crystal	symmetry	theory	remark	top optical phonon [cm-1]
Mo4Al	I4/m, no. 87	EAM (force field)	without LO-TO splitting	294
C5H5FBrN	P2_1/m, no. 11	PET-MAD-S 1.6+D3(BJ) (machine-learned potential)	without LO-TO splitting	3246
Co2NiAgAl4	Pmm2, no. 25	MACE-MPA-0 (machine-learned potential)	without LO-TO splitting	368
RbCrS2O8	P-3, no. 147	GGA-PBEsol	without LO-TO splitting	1216